YAgAl$_{4}$Ge$_{2}$ in R$\bar{3}$m, #166, (11$\bar{2}$0)-oriented surface, 6.3 Å film; hybrid DFT (HSE06) (remark: doubtful); electron affinity 3.9 eV
ZrTiO$_{4}$ in P2$_{1}$, #4, (001)-oriented surface, 10.2 Å film; SCAN; electron affinity 1.3 eV
KLi$_{2}$Sb, (010)-oriented film, about 14 Å thick (on the ordered crystal's own axes), with In for the outermost Li; WC; electron affinity 3.4 eV
tetragonal double perovskite Ba$_{2}$YTaO$_{6}$, (100)-oriented surface, 11.8 Å film; DFT (PBEsol); electron affinity 2.3 eV